{"compound": "CrNbGe", "space_group": "#62", "method": "DFT (r2SCAN)", "d_NN(Cr–Ge) [Å]": 2.49, "d_NN(Nb–Ge) [Å]": 2.66}
{"compound": "LiKCsI3", "space_group": "#63", "method": "r2SCAN+rVV10", "unsigned quadrupole coupling constant (QCC) of K [MHz]": 0.684, "highest NQR transition frequency for K [MHz]": 0.348, "EFG V_zz (Li) [×10²¹ V/m²]": -0.066, "(V_xx − V_yy)/V_zz at the Li site": 0.15, "unsigned quadrupole coupling constant (QCC) of Li [MHz]": 0.064, "highest NQR transition frequency for Li [MHz]": 0.032}
{"compound": "Gd2Rb2TeS3", "space_group": "#156", "method": "r2SCAN+rVV10", "θ_CW [K]": -9.6}
{"compound": "CeNa5O5", "space_group": "#12", "method": "hybrid DFT (HSE06)", "magnitude of the largest O magnetic moment within atomic spheres [μB]": 0.43}
{"compound": "ScMnMgS4", "space_group": "#15", "method": "r2SCAN shifted to the HSE06 gap", "computed absorption onset energy minus bandgap [eV]": 0.09, "direct absorption edge (α = 10 μm⁻¹) [eV]": 1.52, "direct absorption coefficient at 589 nm [per μm]": 3.5, "ideal solar cell efficiency for a 0.5 μm thick absorber with direct absorption only [%]": 30.2}
{"compound": "SiAs2Te4", "space_group": "R-3m", "method": "r2SCAN+rVV10", "product of resistivity and electron mean free path along the least favourable axis [×10⁻¹⁶ Ω m²]": 522}
{"compound": "USn2S4", "space_group": "Pbam", "method": "r2SCAN+rVV10", "CBM effective mass [m_0]": 4.30}
{"compound": "Cu4Pd7Rh", "space_group": "#2", "method": "DFT (r2SCAN)", "Rh 4d PDOS at E_F (states/eV/Rh atom)": 2.34, "Pd 4d PDOS at E_F (states/eV/Pd atom)": 0.90, "Cu 3d PDOS at E_F (states/eV/Cu atom)": 0.32}
{"compound": "Rh3Pd2Pt4", "space_group": "C2/m", "method": "DFT (r2SCAN)", "electronic density of states N(E_F) with SO coupling [per eV per atom]": 1.15}
{"compound": "C14H16O2Pd", "space_group": "#20", "method": "r2SCAN with spin–orbit coupling", "bandgap (r2SCAN, SOC included) [eV]": 2.32}
{"compound": "Na2PtB2O6", "space_group": "#148", "method": "DFT (r2SCAN)", "computed electronic band gap [eV]": 2.62}
{"compound": "WRh3", "space_group": "Pmmn", "method": "DFT (r2SCAN)", "electronic density of states N(E_F) with SO coupling [per eV per atom]": 0.86, "cohesive energy including spin-orbit coupling [eV per atom]": 6.10}